Computed values

According to r2SCAN, Sc2SnP (space group R-3m) has a zz component of the Sc electric-field-gradient tensor in its principal axis system of -0.15 ×10²¹ V/m², an EFG asymmetry parameter η at the Sc site of 0.00, a size of the Sc NMR quadrupolar coupling C<sub>Q</sub> of 0.813 MHz, a highest-frequency Sc NQR line of 0.174 MHz, a zz component of the Sn electric-field-gradient tensor in its principal axis system of -31.8 ×10²¹ V/m² and an EFG asymmetry parameter η at the Sn site of 0.00.

According to r2SCAN+rVV10, orthorhombic Bi (space group Pnma) has a formation enthalpy of 0.05 eV/atom.

According to r2SCAN, triclinic In<sub>4</sub>Au<sub>5</sub>Mg (space group P1) has a resistivity–mean free path product along the worst axis of 16.4 ×10⁻¹⁶ Ω m².

At the r2SCAN level, tetragonal AlIr<sub>4</sub>Mg<sub>3</sub> (space group P4/mmm) shows a free-carrier plasma energy without interband screening of 7.26 eV, a smallest principal Drude plasma energy ħω_p of 5.78 eV, a position of the lowest plasmon resonance of 19.43 eV, a −ε<sub>1</sub>/ε<sub>2</sub> at 633 nm of 0.41, a solar-weighted absorptance of an optically thick sample of 31 % and a daylight transmittance of a 10 nm film of 37 %.

At the r2SCAN level, rhombohedral Hf<sub>2</sub>MgSc<sub>2</sub> (space group R-3m) shows a first-neighbor distance r(Hf–Hf) of 3.12 Å, a first-neighbor distance r(Sc–Hf) of 3.19 Å and a first-neighbor distance r(Mg–Mg) of 3.21 Å.

According to r2SCAN, monoclinic Ga<sub>2</sub>Au<sub>8</sub>Si (space group C2/m) has a L* value of 88, a CIELAB red-green coordinate a* of 0.00, a colour coordinate b* of 2 and a colour coordinate C* (CIELAB) of 2.

According to HSE06, orthorhombic BiRb<sub>7</sub>O<sub>2</sub> (space group Cmmm) has a calculated minimum direct band gap of 0.20 eV and a calculated band gap with SOC of 0.00 eV.

According to HSE06, hexagonal HgS (space group P6<sub>3</sub>/m) has a calculated minimum direct band gap of 0.65 eV, a calculated band gap with SOC of 0.65 eV and a calculated lowest direct energy gap with spin–orbit effects of 0.65 eV. As measured, HgS (red HgS, P3121) has a band gap of 2.1 eV.

According to r2SCAN, orthorhombic Au<sub>3</sub>LaBa (space group Cmcm) has a formation enthalpy of -0.85 eV/atom.

According to r2SCAN, ZrCu4Ag (space group F-43m) has a zirconium 4d density of states at the Fermi energy per eV per zirconium atom of 1.19, a copper 3d density of states at the Fermi energy per eV per copper atom of 0.16 and a silver 4d density of states at the Fermi energy per eV per silver atom of 0.061.

According to r2SCAN, tetragonal ZnRh<sub>2</sub>Co (space group P4/mmm) has a formation enthalpy of -0.22 eV/atom.

According to r2SCAN, MgRhIn2 (space group Cmcm) has a rhodium 4d density of states at the Fermi energy per eV per rhodium atom of 0.39, an indium 5s density of states at the Fermi energy per eV per indium atom of 0.056 and an indium 5p density of states at the Fermi energy per eV per indium atom of 0.36.